B2Fe2Ni [P4/mbm, #127] | HISS | average DOS within approximately ±0.2 eV of the Fermi level 0.218 states/eV per atom | spin polarization near E_F -30.09 % | highest spin magnetic moment among all atomic sites 2.763 μB
S2Sb2Te [I4/mmm, #139] | WC | average DOS within approximately ±0.2 eV of the Fermi level 0.325 states/eV per atom